Simulation summary

compound  space group  system  theory  remark  highest zone-center phonon frequency [cm-1]
Pb2SSe  No. 166  at p = 0.5 GPa  DFT-PBEsol  without LO-TO splitting  191
Nb2CN  P-3m1  -1% biaxial strain in the (0001) plane  DFT-PBEsol  without LO-TO splitting  737